{"formula": "ordered Cs1.5K0.5TeO3(0001) surface", "sg": "P-3m1, no. 164", "xc": "band alignment (HSE06, as a correction to r2SCAN+rVV10)", "remark": "about 0.5 eV more on a face of like energy", "minimum band offset relative to silicon (HSE06) [eV]": -0.86, "VBO relative to Si (HSE06, lowest-energy facet, positive for a VBM below that of Si) [eV]": -0.86}